When TaSbO5 [Pmma] is calculated with DFT (PBE), the mean atomic volume is 14.5 Å^3/atom. When PtAgCu4 [Cm] is calculated with PET-OMat-S (machine-learned potential), the Voigt–Reuss–Hill shear modulus is 36.90 GPa, the VRH-averaged elastic modulus E is 102.1 GPa, the isotropic Poisson ratio (VRH) is 0.384, the longitudinal wave speed cL in a polycrystal is 4.139 km s⁻¹, the transverse sound velocity vt of the polycrystalline aggregate is 1.799 km s⁻¹ and the Debye temperature derived from elastic moduli is 253.9 K. We ran DFT-LDA on Co3Ni2Si10 [R-3m] and found that its unit cell dimension a is 3.746 Å, its unit cell dimension c is 45.99 Å, its crystallographic density Dx is 5.124 g/cc, its mean nearest-neighbour (NN) spacing is 2.274 Å, its smallest first-neighbour distance of silicon is 2.250 Å and its longest center-to-vertex distance in the Si coordination polyhedron is 2.655 Å. When Cs2TeSe2 [Cmc2_1] (-0.8% strain applied along the [010] axis) is calculated with PW91, the calculated energy gap is 0.78 eV.